half-Heusler ZrRuTe
functional: PBEsol+DMFT
computed Eg: 0.98 eV

Sc2Zn2Sn (space group Cmmm)
functional: HSE06
computed Eg: 0.00 eV

orthorhombic W2IrRh (space group No. 65)
functional: HISS
computed Eg: 0.00 eV

LuCo2Ge2 (space group I4/mmm)
functional: WC
computed Eg: 0.00 eV